B2 RhSc, (211) slab
functional: DFT-PBE
work function Φ: 3.42 eV

Th2Ni in I4/mcm, (211) surface, no spin
functional: DFT-PBE
work function Φ: 3.35 eV

BaGe₂Ir₂ in I4/mmm, No. 139, (001) slab
functional: DFT-r2SCAN
work function Φ: 1.38 eV

Mg₂PdSr in Cmcm, No. 63, (010) slab
functional: r2SCAN+rVV10
work function Φ: 2.58 eV

LaMgSi in Pnma, No. 62, (100) slab
functional: DFT-r2SCAN
work function Φ: 2.09 eV

Si₃W₅ in I4/mcm, No. 140, (112) slab
functional: DFT-r2SCAN
work function Φ: 4.40 eV

half-Heusler PbPdZr, (110) slab
functional: r2SCAN+rVV10
work function Φ: 4.16 eV

cubic inverse perovskite Ca₃OSi, (110) slab
functional: DFT-PBE
work function Φ: 1.82 eV

BaSn in Cmcm, No. 63, (010) slab
functional: DFT-PBE
work function Φ: 1.92 eV

CaHNiSi in Pnma, No. 62, (101) slab, no spin
functional: r2SCAN+rVV10
work function Φ: 3.24 eV

CoSbTe in P2₁/c, No. 14, (100) slab, no spin
functional: r2SCAN+rVV10
work function Φ: 4.65 eV

KTh3As4 in R-3m, (0001) surface
functional: DFT-r2SCAN
work function Φ: 1.11 eV

CrB-type VB in Cmcm, (111) surface
functional: DFT-PBE
work function Φ: 4.59 eV

GeMgPr in P4/nmm, No. 129, (001) slab
functional: DFT-r2SCAN
work function Φ: 2.75 eV

Y3Sn in Pm-3m, (111) surface
functional: DFT-PBE
work function Φ: 3.46 eV

Ir2CuAl in Fm-3m, (110) surface
functional: DFT-r2SCAN
work function Φ: 5.08 eV

Ir₃Pa₂Sr in Cmcm, No. 63, (010) slab
functional: DFT-r2SCAN
work function Φ: 2.38 eV

SrCuC in C2/m, (201) surface
functional: DFT-r2SCAN
work function Φ: 2.98 eV

LiPtSr in P6₃/mmc, No. 194, (10-10) slab
functional: DFT-PBE
work function Φ: 2.69 eV

Si₂Yb in I4₁/amd, No. 141, (107) slab
functional: r2SCAN+rVV10
work function Φ: 4.30 eV

In₂Ni in Fm-3m, No. 225, (331) slab, no spin
functional: r2SCAN+rVV10
work function Φ: 4.37 eV

AcB₂C₂Th in C2/m, No. 12, (11-1) slab
functional: DFT-r2SCAN
work function Φ: 2.04 eV

BePt₂ in Fm-3m, No. 225, (110) slab
functional: DFT-PBE
work function Φ: 5.15 eV

Ba₂InPd₂ in C2/c, No. 15, (20-1) slab
functional: DFT-r2SCAN
work function Φ: 2.72 eV

NaHf4IrBi2 in I4/mcm, (110) surface
functional: DFT-r2SCAN
work function Φ: 2.79 eV

SrPtP in P21/c, (10-1) surface
functional: DFT-r2SCAN
work function Φ: 3.26 eV

PdY in Pm-3m, No. 221, (110) slab
functional: DFT-PBE
work function Φ: 3.22 eV

Nb₉Y in P4/nmm, No. 129, (001) slab
functional: DFT-PBE
work function Φ: 2.95 eV

La₂Rh in I4/mcm, No. 140, (211) slab
functional: DFT-PBE
work function Φ: 2.67 eV

BMn₂ in I4/mcm, No. 140, (211) slab
functional: DFT-PBE
work function Φ: 4.88 eV

BaAl2 in P4/nmm, (001) surface
functional: DFT-r2SCAN
work function Φ: 2.12 eV

half-Heusler AuLiSb, (110) slab
functional: DFT-r2SCAN
work function Φ: 4.47 eV